PBEsol on r2SCAN geometries gives amorphous Ru$_{70}$Ta$_{30}$ with one Ru atom replaced by Ta (mean across local environments, one per site) (remark: the same calculation in r2SCAN missed its lab check; a learned potential made the glass; only 1 site gave a value; sites were chosen for an easy hop of the host's atom) an activation energy of the vacancy hop relative to that of Ru itself (difference in barriers minus vacancy binding) of -0.40 eV.

HSE06 on r2SCAN geometries gives an O atom (bonded to 2 In and 2 Zn; 3.19 Å from the defect) at interstitial H (charge -1; as H on metal; nearest metals In at 1.9 Å, In at 2.0 Å, Zn at 2.8 Å, In at 2.9 Å and Zn at 3.1 Å) in amorphous oxide of In and Zn in the atomic ratio 1:2 (remark: such values missed their lab check; a learned potential made the glass; usually not the lowest form at this charge) a nuclear quadrupole coupling constant C_Q of ¹⁷O of 5.15 MHz.

transition-state theory on RPBE//r2SCAN+rVV10 predicts that the reaction O-AlMe2* + glycol → O-AlMe(OCH2CH2OH)* + CH4 (co-reactant's ligand exchange; following O-H* + AlMe3 → O-AlMe2* + CH4; the grafted Al is bonded to one O and one OH of the surface) on hydroxylated α-cristobalite SiO$_{2}$(101) (single silanols, 4.9 OH/nm²) (1.63 nm² supercell) (remark: r2SCAN+rVV10 missed its lab check on barriers) has a base-10 log of the elementary-step rate constant, in s⁻¹, from the adsorbed initial state at 100 °C of -0.1, a base-10 log of the elementary-step rate constant, in s⁻¹, from the adsorbed initial state at 200 °C of 2.4, a base-10 log of the elementary-step rate constant, in s⁻¹, from the adsorbed initial state at 300 °C of 4.0 and a base-10 log of the elementary-step rate constant, in s⁻¹, from the adsorbed initial state at 400 °C of 5.1.

HSE06-D3(BJ)//r2SCAN+rVV10 predicts that the reaction NH2* + HCOOH → O2CH* + NH3 (surface group's replacement) on (10$\bar{1}$0) surface of GaN with one NH$_{2}$ group on each outermost gallium atom and one hydrogen atom on each outermost nitrogen atom (0.99 nm² supercell) (remark: not checked against measurements) has a pre-reaction adsorption energy (negative = energetically favorable) of -0.48 eV, a ΔE from infinitely separated reactants to infinitely separated products of -0.57 eV, an energy of the separated products relative to the separated reactants for the best site identified of -0.71 eV, a relative energy of the adsorbed product state before desorption (separated reactants = 0) of -1.00 eV and a gaseous product desorption energy of 0.43 eV.